Calculated properties

compound  symmetry  case  functional  remark  result  measured
Y4Pt4Sn3Ge  P-43m  -  r2SCAN meta-GGA  -  DOS near E$_{F}$ (about ±0.4 eV) 0.865 states/eV per atom  -
Ga3AlPSb3  Cm  -  PET-OMat-S (machine-learned potential)  -  G$_{H}$ 30.90 GPa; Young's modulus E in the Hill approximation 77.06 GPa; ν$_{VRH}$ 0.247; Vickers hardness (empirical model) 4.665 GPa  -
MoN  P63/mmc  neutral Mo vacancy (site 2 of 2), 32-atom cell  optB88-vdW  -  DOS near E$_{F}$ (about ±0.4 eV) 0.415 states/eV per atom  -
Ag$_{2}$CuSn(100) slab  No. 59  slab thickness = 7.1 Å  DFT (PBE)  -  surface energy σ 0.65 J/m²  -
Sc$_{2}$InAl$_{2}$N$_{5}$  No. 160  lead replacing indium, 1 of 4 replaced  AM05  doubtful: it includes the strain energy of another functional's geometry  substitutional energy 2.53 eV  -
niobium phosphide(11$\bar{2}$0) slab  No. 187  slab thickness = 10.0 Å  DFT (PBE)  -  DOS near E$_{F}$ (about ±0.2 eV) 0.583 states/eV per atom  -
ReNi2In  Fm-3m  -  r2SCAN meta-GGA  -  DOS near E$_{F}$ (about ±0.4 eV) 0.852 states/eV per atom; near-E$_{F}$ spin polarization 6.78 %; maximum atom-resolved spin moment 1.258 μB  -
NbMo$_{2}$  No. 164  -  SevenNet-0 (machine-learned potential)  -  elastic modulus C$_{44}$ 38.68 GPa  -
In$_{3}$GaAs$_{2}$Sb$_{2}$  No. 115  -  DFT (PBE)  -  lattice constant a 4.464 Å; c-axis lattice parameter 12.61 Å  -
NbW$_{3}$S$_{3}$Se$_{5}$  No. 6  -  PBE+D3(BJ)  -  calculated electronic band gap 0.00 eV  -
bcc tantalum metal  -  -  optB88-vdW  -  ν$_{VRH}$ 0.350; polycrystalline longitudinal elastic wave velocity v$_{l}$ 4.133 km s⁻¹; transverse sound velocity v$_{t}$ of the polycrystalline aggregate 1.987 km s⁻¹; Debye temperature Θ$_{D}$ from the average sound velocity 253.2 K  Poisson's ratio = 0.342 (bcc, 298 K), longitudinal speed of sound = 4240 m/s, or 4.24 km/s (293 K), transverse speed of sound = 2036 m/s (293 K), Debye temperature = 240 K (bcc)
beta-ruthenium tetraphosphide  No. 2  neutral vacancy on the phosphorus sublattice (site 2 of 6), 30-atom host supercell  r2SCAN meta-GGA  -  maximum atom-resolved spin moment 0.135 μB  -